Computed values

Task: estimate the transition-state theory on RPBE//r²SCAN+rVV10 result for the etch step CH2F2(g) → CH2F (on 1 Hf and 1 O) + F (on 2 Hf), with the surface's Hf-O parted (CH2F2 breaking its C-F bond) on adsorbate-free m-HfO$_{2}$(001) (1.06 nm² slab cell) (remark: not checked against measurements; the surface is metastable, as it has a lower form).
Answer: log10 of the reaction rate per free site (s⁻¹) from the gas at 1 Torr and 25 °C -18.5, log10 of the reaction rate per free site (s⁻¹) from the gas at 1 Torr and 250 °C -10.0 and log10 of the reaction rate per free site (s⁻¹) from the gas at 1 Torr and 600 °C -5.2